Computed values

ScZn₂Ga (P4/mmm), neutral vacancy on the Ga sublattice (V_Ga), 32 atoms per supercell by r2SCAN => average outward displacement of the defect's nearest neighbors 0.036 angstrom, maximum host-atom displacement Δr_max 0.078 angstrom
Ta₄CN (C2/m), neutral N self-interstitial (Nᵢ), 36 atoms per supercell by r2SCAN => maximum host-atom displacement Δr_max 0.142 angstrom